Computed values

| formula | symmetry | case | method | remark | result | lab value |
|---|---|---|---|---|---|---|
| Nb4AlC3 MAX phase | - | at 2 GPa | DFT (PBE) | - | density of states within about 0.4 eV of the Fermi level 0.295 states/eV per atom | - |
| monoclinic TiWO4 | Pc | - | DFT (PBE) | - | density of states within about 0.4 eV of the Fermi level 0.508 states/eV per atom | - |
| WRuAl3 | I4mm | - | PET-OMat-S (machine-learned potential) | - | lowest optical phonon at the zone centre (negative if imaginary) 124.2 cm⁻¹ | - |
| tetragonal Pb2NbHfO6 | P4/mmm | - | DFT (PBE) | - | density of states within about 0.2 eV of the Fermi level 0.390 states/eV per atom | - |
| rhombohedral Y3InN4 | R-3m | biaxial ε∥ = +1.2%, (0001) plane | DFT (PBE) | - | volume 14.6 Å³/atom | - |
| hexagonal ordered Sn0.25Ge0.75 | P6_3mc | -3% [0001] uniaxial strain | DFT (PBE) | - | theoretical band gap 0.00 eV | - |
| tetragonal Ba2TiNbO6 | P4/mmm | - | DFT (PBEsol) | - | bulk modulus 180 GPa | - |
| KGaSSe | - | atomically thin sheet | DFT (PBE) | doubtful | work function 5.79 eV | - |
| orthorhombic ordered AlP0.4As0.4Sb0.2 | Imm2 | - | r2SCAN meta-GGA | - | theoretical smallest direct gap 1.352 eV | - |
| Sn2SiGeO8 | Immm | +1% biaxial strain in the (001) plane | DFT (PBE) | - | volume 10.9 Å³/atom | - |
| monoclinic LaScInBiO6 | Pm | - | MACE-MPA-0 (machine-learned potential) | - | formation energy -2.47 eV/atom | - |
| monoclinic HfNb | C2/m | - | DFT (PBEsol) | - | lattice constant a 20.23 Å; lattice constant b 2.934 Å; lattice constant c 5.328 Å; density 11.53 g/cm³; mean distance to the nearest neighbour 2.848 Å; β of the conventional cell 98.34 ° | - |
| hexagonal boron nitride | - | -2.4% [11-20] uniaxial strain | HSE06@PBE | - | theoretical band gap 4.85 eV | unstrained BN (hexagonal, P63/mmc): band gap 6.4 eV (approximate) |
| orthorhombic perovskite rubidium niobate | - | +1.2% [001] uniaxial strain | rev-vdW-DF2 | - | energy relative to the unstrained cell 0.661 meV/atom; uniaxial stress, positive in tension 1.237 GPa | - |
| trigonal ordered Ga0.5Al0.5P | P3m1 | - | MS2 | - | volume 20.6 Å³/atom | - |
| trigonal ordered Hf0.5Zr0.5N | P3m1 | - | r2SCAN meta-GGA | - | density of states within about 0.4 eV of the Fermi level 0.308 states/eV per atom | - |